DFT results

Q: What does PBE+D3(BJ) give for monoclinic ordered Hf0.75Ti0.25Te2 (space group P2/m) ((001)-plane biaxial strain: +0.75%)?
A: The cell volume per atom is 28 Å³/atom.

Q: What does PET-MAD-S 1.6 (machine-learned potential) give for cubic BaMg4La (space group F-43m)?
A: The ΔEf is -0.1 eV per atom.

Q: What does DFT-PBE give for In6AlSb7 (space group R3) (on the lattice of Ga6AlSb7)?
A: The mean nearest-neighbour distance is 2.657 Å and the mean In-site bond distance (CN = 4) is 2.716 Å.

Task: estimate the DFT-PBE result for orthorhombic LaBi2 (space group Cmce).
Answer: ΔEf -0.7 eV per atom